First-principles data

Compound; Symmetry; System; Method; Remark; Result
AgCa2CuLa2Pd2; #8; external pressure of 0.5 GPa; r2SCAN+SOC; -; electronic DOS in a window of about ±0.2 eV centered on the Fermi energy 0.665 states/eV per atom
Fe4Ge2IrNi; #115; -; OFR2; -; "electronic DOS in a window of about ±0.2 eV centered on the Fermi energy 0.472 states/eV per atom; spin polarisation in the vicinity of the Fermi level -9.84 %; largest local magnetic moment (spin contribution) 2.689 Bohr magnetons"
CuPdSn4; #123; ε_[001] = -0.75%, uniaxial; hybrid DFT (HSE06); -; "electronic DOS in a window of about ±0.2 eV centered on the Fermi energy 0.328 states/eV per atom; energy relative to the unstrained structure 0.441 meV per atom; uniaxial stress (tension positive) -0.673 GPa"
S4Se2Sn2V; #12; using the TaSn2S4Se2 cell parameters; vdW-DF; -; "electronic DOS in a window of about ±0.2 eV centered on the Fermi energy 0.597 states/eV per atom; spin polarisation in the vicinity of the Fermi level 59.47 %; largest local magnetic moment (spin contribution) 1.263 Bohr magnetons"
AlCrV; #107; -; TM; -; "electronic DOS in a window of about ±0.2 eV centered on the Fermi energy 0.654 states/eV per atom; mean Fermi speed 2.747 10⁵ m/s"
C2PSeZr4; #187; using the Ti4C2PSe cell parameters; DFT (PBEsol); -; "electronic DOS in a window of about ±0.2 eV centered on the Fermi energy 0.356 states/eV per atom; modulus of rigidity (Hill average) 172.4 GPa; Hill-averaged Young's modulus 451.6 GPa; C11 518.7 GPa; C12 288.7 GPa; C13 336.9 GPa"
NaTiHfTe4; Cm; on the lattice of NaCrHfTe4; DFT-LDA; -; "electronic DOS in a window of about ±0.2 eV centered on the Fermi energy 0.663 states/eV per atom; spin polarisation in the vicinity of the Fermi level 39.55 %; largest local magnetic moment (spin contribution) 0.572 Bohr magnetons"
Cu4Zn3; Immm; -; AM05; -; electronic DOS in a window of about ±0.2 eV centered on the Fermi energy 0.263 states/eV per atom
AsPt5Sc; #123; -; hybrid DFT (HSE06); -; "electronic DOS in a window of about ±0.2 eV centered on the Fermi energy 0.110 states/eV per atom; modulus of rigidity (Hill average) 85.46 GPa; Hill-averaged Young's modulus 226.2 GPa; C11 314.8 GPa; C12 173.8 GPa; C13 154.5 GPa"
Au3Ga2; #164; -; DFT (r2SCAN); -; electronic DOS in a window of about ±0.2 eV centered on the Fermi energy 0.284 states/eV per atom
Al4Ta3; #139; -; MS0; -; electronic DOS in a window of about ±0.2 eV centered on the Fermi energy 0.690 states/eV per atom
As2GaNi7; #139; -1% equibiaxial strain in (001); DFT (PBEsol); -; "electronic DOS in a window of about ±0.2 eV centered on the Fermi energy 0.430 states/eV per atom; energy relative to the unstrained structure 1.256 meV per atom; average in-plane stress (σ_xx + σ_yy)/2 (tensile > 0) -1.676 GPa"
lutetium dicarbide; #15; -; HSE12s; -; electronic DOS in a window of about ±0.2 eV centered on the Fermi energy 0.216 states/eV per atom
Cu4InSbSn2; #139; -; WC; -; electronic DOS in a window of about ±0.2 eV centered on the Fermi energy 0.442 states/eV per atom
infinite-layer CaCoO2; #123; external pressure of 4 GPa; OFR2; doubtful; "electronic DOS in a window of about ±0.2 eV centered on the Fermi energy 0.691 states/eV per atom; mean Fermi speed 2.584 10⁵ m/s"
AgGe2Sc; #129; -; BEEF-vdW; -; electronic DOS in a window of about ±0.2 eV centered on the Fermi energy 0.492 states/eV per atom